## BaMg3(CO3)4 (space group R32, no. 155)
r²SCAN results
energy above hull: 36 meV/atom
cohesive energy: 5.82 eV/atom
density: 3.43 g/cm³